1. Cs2HgClBr3 [Immm], -0.5% biaxial strain in the (100) plane: DFT-LDA mean atomic volume 35.2 Å³/atom